Simulation summary

[HSE06 on r2SCAN geometries] InGaZnO₄ in the amorphous phase, Zn atom (bonded to 5 O; 2.40 Å from the defect) at interstitial H (charge -1; as a hydroxyl; nearest metals Zn at 2.4 Å, Zn at 2.5 Å, Ga at 2.5 Å, Ga at 2.5 Å and In at 2.8 Å) (remark: such values missed their lab check; a learned potential made the glass; metals trap two of the electrons, and in HSE06 such forms are almost never as stable as charge +1): quadrupole coupling C_Q of ⁶⁷Zn = 15.6 MHz